First-principles data

DFT (PBEsol) gives the Rb3BAs2 (110) surface (C2/c, No. 15) (6.5 Å slab) an electron affinity of 1.58 eV. DFT (r2SCAN) predicts that the (110) surface of MgCdTe2 (Pmc21) (15.8 Å film) has an electron affinity of 3.59 eV. AM05 predicts that the Ga3AlPAs3 (11-20) surface (P3m1, No. 156) (9.9 Å slab) has an electron affinity of 3.69 eV. DFT (PBEsol) gives the (001) surface of LaCrS3 (Pnma) (6.5 Å film) an electron affinity of 4.00 eV. HSE06@PBE gives the KO3Br (11-20) surface (R3m, No. 160) (11.9 Å slab) an electron affinity of 2.04 eV. MS1 predicts that the (11-20) surface of TlTaF6 (R-3m) (3.9 Å film) has an electron affinity of 3.25 eV. hybrid DFT (HSE06) predicts that a film with its surfaces parallel to the (110) planes of Ba2AuSb (~12 Å thick, indexed on the ordered crystal's axes) has an electron affinity of 2.35 eV. DFT (r2SCAN) gives the Pb3SnS4 (010) surface (P2_1/m, No. 11) (4.1 Å slab) an electron affinity of 3.08 eV. DFT (PBEsol) gives the Ba3Se2Po (10-10) surface (P-3m1, No. 164) (12.3 Å slab) an electron affinity of 2.71 eV. r²SCAN+D3(BJ)+SOC predicts that the LiLuSTe (11-20) surface (P3m1, No. 156) (12.2 Å slab) has an electron affinity of 3.00 eV. TM predicts that the (010) surface of CdSnZnO3 (P21/m) (6.6 Å film) has an electron affinity of 3.97 eV. vdW-DF3-opt2 gives the Ba3Sc2Bi4 (110) surface (C2/m, No. 12) (13.8 Å slab) an electron affinity of 3.17 eV.